Computed values

1. Al1 La2 (Pnma): r²SCAN average Bader volume per La atom 28.4 Å³, average Bader volume per Al atom 35.5 Å³
2. Au8In3Sn (Cm): r²SCAN elastic stiffness constant C46 1.0 GPa